DFT results

Task: estimate the r2SCAN ΔSCF result for the metal atom (of those within 4 Å) whose 1s level changes most at an O vacancy (charge +2) in amorphous InGaZnO_x (In/Ga/Zn molar ratio 5/1/6) (remark: not checked against measurements; a learned potential made the glass; some sites include a lasting rearrangement of the glass).
Answer: intersite spread in the chemical shift of the Zn 2p photoelectron binding energy (1σ, restricted to the 14 sites where that atom is Zn) 0.36 eV

Q: What does HSE06 ΔSCF on r2SCAN geometries give for the metal atom (of those within 4 Å) whose 1s level changes most at an O vacancy (charge +2) in amorphous InGaZnO4 with a low mass density of 5.53 g cm⁻³ (remark: not checked against measurements; a learned potential made the glass; some sites include a lasting rearrangement of the glass)?
A: The intersite spread in the chemical shift of the Zn 2p photoelectron binding energy (1σ, restricted to the 9 sites where that atom is Zn) is 0.42 eV.